First-principles data

Calculations on Fe2Co2PdPtNi2 (space group R3m) (1 + 1 superlattice) with DFT (PBEsol) yield a density of states N(E) averaged over approximately E_F ± 0.4 eV of 1.255 states/eV per atom, an electron spin polarization in an energy window around E_F of -65.13 % and a maximum local spin moment of 2.819 Bohr magnetons.
Calculations on C15 Pt2Sr with r2SCAN meta-GGA (remark: doubtful) yield a density of states N(E) averaged over approximately E_F ± 0.4 eV of 0.520 states/eV per atom.
Calculations on Tl2AlGaSe2Te2 (space group R3m) (1 + 1 superlattice) with DFT-LDA yield a density of states N(E) averaged over approximately E_F ± 0.4 eV of 0.163 states/eV per atom.
With BLYP, we obtain for CuAgIn5Sn (space group P4mm) (1 + 1 superlattice) a density of states N(E) averaged over approximately E_F ± 0.4 eV of 0.474 states/eV per atom.
With DFT (PBE), we obtain for CoMnAs (space group #216) a density of states N(E) averaged over approximately E_F ± 0.4 eV of 0.567 states/eV per atom, an electron spin polarization in an energy window around E_F of 93.28 % and a maximum local spin moment of 3.009 Bohr magnetons.
Calculations on MnFeCo6 (space group Pmm2) (2 + 2 superlattice) with DFT (PBE) (remark: doubtful) yield a density of states N(E) averaged over approximately E_F ± 0.4 eV of 1.345 states/eV per atom, an electron spin polarization in an energy window around E_F of -24.84 % and a maximum local spin moment of 2.416 Bohr magnetons.
Experimentally, Pt (Fm-3m) has a plasma energy of 5.15 eV (fcc, optical). With DFT-LDA, we obtain for face-centered cubic Pt a density of states N(E) averaged over approximately E_F ± 0.4 eV of 1.470 states/eV per atom, a ħω_p (directional average) of 9.039 eV and a mean ρ_0 × λ over crystal directions of 3.390 10⁻¹⁶ Ω m².
With DFT (PBE), we obtain for WAs (space group P63mc) a density of states N(E) averaged over approximately E_F ± 0.4 eV of 0.954 states/eV per atom.
With DFT (PBEsol), we obtain for PdPtBiSn (space group P3m1) (1 + 1 superlattice) a density of states N(E) averaged over approximately E_F ± 0.4 eV of 0.428 states/eV per atom.
With DFT (PBE), we obtain for NiCoGeSi (space group #6) (m/n superlattice, m = 2, n = 2) a density of states N(E) averaged over approximately E_F ± 0.4 eV of 0.460 states/eV per atom.
Calculations on Yb2RbTlS2Se2 (space group R3m) (2 + 2 superlattice) with DFT (PBEsol) yield a density of states N(E) averaged over approximately E_F ± 0.4 eV of 1.345 states/eV per atom.
With DFT (PBE), we obtain for MoVTi (space group #74) a density of states N(E) averaged over approximately E_F ± 0.4 eV of 0.991 states/eV per atom.